{"compound": "NaCl-type barium oxide", "method": "evGW0", "calculated energy band gap [eV]": 4.06, "measured": "band gap 4.0 eV (rocksalt)"}